Simulation summary

formula & case & theory & remark & smallest-magnitude principal value of the ⁶⁷Zn hyperfine tensor [MHz] & intermediate-magnitude principal value of the ⁶⁷Zn hyperfine tensor [MHz] & ⁶⁷Zn principal hyperfine coupling constant (largest in magnitude) [MHz] \\
\hline
wurtzite ZnO & zinc-site antimony (Sb_Zn), charge +2, spin 1/2, about C3v symmetry, nucleus: Zn with 4 O at 1.93 to 2.11 Å, 3.31 Å from the atom with the most spin, mean of 3 alike & hybrid DFT (HSE06) & this charge is never the stable one; the isotropic part lacks core polarization & 0.14 & -0.78 & -0.79 \\